Crystal & System & Functional & Remark & Energy of the most strongly bound state found relative to the separated reactants [eV] \\
\hline
HfF4(100) & ligand transfer F* + SiBr4 → Br* + SiFBr3, which hands Br to a top Hf atom (originally bonded to 6 F), 1.52 nm² cell & RPBE//r2SCAN+rVV10 & not checked against measurements & 0.63 \\
LaF3(0001) & ligand transfer F* + AlCl(CH3)2 → Cl* + AlF(CH3)2, which hands Cl to a top La atom (originally bonded to 9 F; already with 1 Cl in place of as many F), 1.33 nm² cell & r2SCAN+rVV10 & not checked against measurements & -2.31 \\